DFT results

Task: estimate the PBEsol result for a neutral Al-on-In antisite (Al(In)) in Zr₄InAlN₂ [P6̄m2] (-2% biaxial (0001) strain, 32-atom supercell, elemental reference states).
Answer: defect formation energy 0.0 eV